When one impact of a neutral 75 eV Ar atom on bare Si(100), with buckled dimers (p(2×2)) (incident along the normal, aimed at a point 0.1 Å from the highest Si atom, on a line that passes 0.10 Å from Si at the top and 1.82 Å from Si 1.4 Å below the top, slab at 0 K, depths below the host's highest atom, negative above it) is calculated with r2SCAN molecular dynamics (remark: one trajectory, not a mean), the gain in potential energy (at 375 fs) is 17.97 eV and the gain in potential energy (at 417 fs) is 16.32 eV.